DFT results

With r²SCAN+DMFT at 600 K with a fixed double counting, paramagnetic, from the conductivity under 0.5 eV, we obtain for intermetallic TaFeIr₂Al₂ (P3̄m1, no. 164) (double counting: fixed, kelvin: 600, wavelength: 633) an effective plasma frequency ω_p from the DMFT optical spectral weight below 0.5 eV of 2.86 eV.